r2SCAN-D4//PBE0-D3(BJ) predicts that the gas-phase reaction Zr(NMe2)4(NH3) → Zr(NMe2)4 + NH3 (remark: not checked against measurements) has a bond dissociation energy at 298 K (as an enthalpy) of 40.0 kJ/mol.

ωB97M-V//PBE0-D3(BJ) in PySCF predicts that the gas-phase reaction BMe3(PMe3) → BMe3 + PMe3 (remark: this method missed its lab check) has a bond dissociation energy at 298 K (as an enthalpy) of 68.1 kJ/mol.

CCSD(T)//PBE0-D3(BJ) gives the gas-phase reaction MgCpPh → MgCp + Ph (remark: not checked against measurements) a bond dissociation energy at 298 K (as an enthalpy) of 311.1 kJ/mol.

ωB97M-V//PBE0-D3(BJ) predicts that the gas-phase reaction GeCl2(NCMe) → GeCl2 + MeCN (NCMe: acetonitrile) (remark: not checked against measurements) has a bond dissociation energy at 298 K (as an enthalpy) of 42.8 kJ/mol, a ΔrG (298 K, 1 bar) of 8 kJ/mol, a ΔrG (500 K, 1 bar) of -19 kJ/mol and a ΔrG (700 K, 1 bar) of -45 kJ/mol.

ωB97M-V//PBE0-D3(BJ) predicts that the gas-phase reaction Cu(hfac)(PF3) → Cu(hfac) + PF3 (hfac: hexafluoroacetylacetonato) (remark: this method missed its lab check) has a bond dissociation energy at 298 K (as an enthalpy) of 129.1 kJ/mol, a ΔrG (298 K, 1 bar) of 83 kJ/mol, a ΔrG (500 K, 1 bar) of 48 kJ/mol and a ΔrG (700 K, 1 bar) of 15 kJ/mol.

ωB97M-V//PBE0-D3(BJ) gives the gas-phase reaction PtF3 → PtF2 + F (remark: not checked against measurements; spin-orbit coupling is treated only roughly) a bond dissociation energy at 298 K (as an enthalpy) of 222.4 kJ/mol, a ΔrG (298 K, 1 bar) of 192 kJ/mol, a ΔrG (500 K, 1 bar) of 171 kJ/mol and a ΔrG (700 K, 1 bar) of 149 kJ/mol.

PBE0-D3(BJ) gives the gas-phase reaction FeCpMe(CO)2 → FeCp(CO)2 + Me a bond dissociation energy at 298 K (as an enthalpy) of 169.4 kJ/mol and a reaction entropy ΔSr (298 K, 1 bar) of 174 J/(mol K).

CCSD(T)//PBE0-D3(BJ) gives the gas-phase reaction TaO(NEtMe)3 → TaO(NEtMe)2 + NEtMe (remark: not checked against measurements) a bond dissociation energy at 298 K (as an enthalpy) of 385.4 kJ/mol.

ωB97M-V//PBE0-D3(BJ) gives the gas-phase reaction GaH2(SiH3) → GaH(SiH3) + H (remark: not checked against measurements) a bond dissociation energy at 298 K (as an enthalpy) of 327.2 kJ/mol, a ΔrG (298 K, 1 bar) of 294 kJ/mol, a ΔrG (500 K, 1 bar) of 271 kJ/mol and a ΔrG (700 K, 1 bar) of 248 kJ/mol.

ωB97M(2)//PBE0-D3(BJ) predicts that the gas-phase reaction Al(NH2)(NMe2)2 → Al(NH2)(NMe2) + NMe2 (remark: not checked against measurements) has a bond dissociation energy at 298 K (as an enthalpy) of 386.1 kJ/mol.

ωB97M(2)//PBE0-D3(BJ) predicts that the gas-phase reaction Lu(OiPr)3 → Lu(OiPr)2 + OiPr (remark: not checked against measurements) has a bond dissociation energy at 298 K (as an enthalpy) of 441.0 kJ/mol.

r2SCAN-D4//PBE0-D3(BJ) predicts that the gas-phase reaction BiBr3 → BiBr2 + Br (remark: not checked against measurements) has a bond dissociation energy at 298 K (as an enthalpy) of 251.3 kJ/mol.

r2SCAN-D4//PBE0-D3(BJ) predicts that the gas-phase reaction SiF3(hmds) → SiF3 + hmds (hmds: bis(trimethylsilyl)amido) (remark: not checked against measurements) has a bond dissociation energy at 298 K (as an enthalpy) of 488.4 kJ/mol.

PBE0-D3(BJ) predicts that the gas-phase reaction Zn(C5Me5)2 → Zn(C5Me5) + C5Me5 (remark: not checked against measurements) has a bond dissociation energy at 298 K (as an enthalpy) of 219.7 kJ/mol and a reaction entropy ΔSr (298 K, 1 bar) of 198 J/(mol K).

ωB97M(2)//PBE0-D3(BJ) predicts that the gas-phase reaction ZrEt3 → ZrEt2 + Et (remark: not checked against measurements; a ground state's spin is unsure) has a bond dissociation energy at 298 K (as an enthalpy) of 272.0 kJ/mol.

r2SCAN-D4//PBE0-D3(BJ) predicts that the gas-phase reaction ReI4 → ReI3 + I (remark: a ground state's spin is unsure) has a bond dissociation energy at 298 K (as an enthalpy) of 217.1 kJ/mol.

r2SCAN-D4//PBE0-D3(BJ) predicts that the gas-phase reaction GaF3(NH2Me) → GaF3 + MeNH2 (remark: this method missed its lab check) has a bond dissociation energy at 298 K (as an enthalpy) of 170.6 kJ/mol.

PBE0-D3(BJ) gives the gas-phase reaction TeMe(NiPr2) → TeMe + NiPr2 (remark: not checked against measurements; spin-orbit coupling is treated only roughly) a bond dissociation energy at 298 K (as an enthalpy) of 161.1 kJ/mol and a reaction entropy ΔSr (298 K, 1 bar) of 182 J/(mol K).

CCSD(T)//PBE0-D3(BJ) predicts that the gas-phase reaction TaCl4(OMe) → TaCl3(OMe) + Cl has a bond dissociation energy at 298 K (as an enthalpy) of 377.9 kJ/mol.

ωB97M-V//PBE0-D3(BJ) gives the gas-phase reaction Al(iPr)Cl2 → AlCl2 + iPr (remark: not checked against measurements) a bond dissociation energy at 298 K (as an enthalpy) of 313.7 kJ/mol, a ΔrG (298 K, 1 bar) of 260 kJ/mol, a ΔrG (500 K, 1 bar) of 223 kJ/mol and a ΔrG (700 K, 1 bar) of 186 kJ/mol.

ωB97M-V//PBE0-D3(BJ) predicts that the gas-phase reaction SnMe2Cl2 → SnMe2Cl + Cl has a bond dissociation energy at 298 K (as an enthalpy) of 396.3 kJ/mol, a ΔrG (298 K, 1 bar) of 354 kJ/mol, a ΔrG (500 K, 1 bar) of 325 kJ/mol and a ΔrG (700 K, 1 bar) of 296 kJ/mol.

ωB97M-V//PBE0-D3(BJ) gives the gas-phase reaction SnMe3(SMe) → SnMe3 + SMe (remark: not checked against measurements) a bond dissociation energy at 298 K (as an enthalpy) of 298.4 kJ/mol, a ΔrG (298 K, 1 bar) of 252 kJ/mol, a ΔrG (500 K, 1 bar) of 218 kJ/mol and a ΔrG (700 K, 1 bar) of 184 kJ/mol.

ωB97M-V//PBE0-D3(BJ) predicts that the gas-phase reaction Si(OMe)3(OtBu) → Si(OMe)3 + OtBu (remark: not checked against measurements) has a bond dissociation energy at 298 K (as an enthalpy) of 532.5 kJ/mol, a ΔrG (298 K, 1 bar) of 473 kJ/mol, a ΔrG (500 K, 1 bar) of 431 kJ/mol and a ΔrG (700 K, 1 bar) of 389 kJ/mol.

ωB97M-V//PBE0-D3(BJ) predicts that the gas-phase reaction Al(NH2)3 → Al(NH2)2 + NH2 (remark: not checked against measurements; a structure keeps a stray imaginary mode) has a bond dissociation energy at 298 K (as an enthalpy) of 459.1 kJ/mol, a ΔrG (298 K, 1 bar) of 410 kJ/mol, a ΔrG (500 K, 1 bar) of 377 kJ/mol and a ΔrG (700 K, 1 bar) of 345 kJ/mol.